Computed values

Compound	Case	Functional	Remark	Distance from Mo to B (the nearest B) [Å]	Stretching force constant between Mo and B (the nearest B) [eV/Å²]	Distance from Mo to B (the 2nd to 3rd nearest B) [Å]	Stretching force constant between Mo and B (the 2nd to 3rd nearest B) [eV/Å²]	Distance from Mo to B (the 4th nearest B) [Å]	Stretching force constant between Mo and B (the 4th nearest B) [eV/Å²]
zincblende boron nitride	Mo at an interstitial site (Mo_i), charge state q = 0	HSE06	from a small supercell, whose images affect the defect strongly	1.87	28.8	1.90	23.1	1.93	19.0